r²SCAN+SOC predicts that the (112̄0) surface of hexagonal BaZnGa [P6₃/mmc] (4.4 Å thick) has an E_surf of 0.7 J/m².